First-principles data

orthorhombic ZrNbTi2N4 (No. 25), on the lattice of ZrNbW2N4 | SCAN | density of electronic states g(E) within roughly 0.2 eV on either side of the Fermi level: 0.504 states/eV per atom
monoclinic cobalt digermanide (No. 12) | DFT (PBEsol) | density of electronic states g(E) within roughly 0.2 eV on either side of the Fermi level: 0.471 states/eV per atom | polarization-averaged intraband plasma energy: 3.655 eV | orientation-averaged ρλ product: 15.85 10⁻¹⁶ Ω m² | energy relative to the I4/mcm phase: 17.97 meV/atom
RuNi8 (I4/mmm) | DFT (LDA) | density of electronic states g(E) within roughly 0.2 eV on either side of the Fermi level: 1.649 states/eV per atom | degree of spin polarisation around E_F: -27.15 % | highest spin moment of any atom: 0.891 μB
trigonal WCrSi2C4 (No. 156) | DFT (r2SCAN) | density of electronic states g(E) within roughly 0.2 eV on either side of the Fermi level: 0.220 states/eV per atom | degree of spin polarisation around E_F: 62.13 % | highest spin moment of any atom: 2.077 μB